Computed values

Compound	Symmetry	Method	Remark	Result
SrGaBi2	P4/mmm	r2SCAN+rVV10	metallic, and in good metals electrons carry most of the heat	Pugh's ductility index (B/G) 2.15; longitudinal sound velocity 2.92 km s⁻¹; transverse sound velocity 1.56 km s⁻¹; mean sound velocity v$_{m}$ 1.74 km s⁻¹; θ$_{D}$ 169 K; κ$_{min}$ 0.36 W m⁻¹ K⁻¹
K2InTe2	Cmc21	r2SCAN+rVV10	-	minimum indium–tellurium bond distance d$_{min}$ 2.99 Å; minimum potassium–tellurium bond distance d$_{min}$ 3.37 Å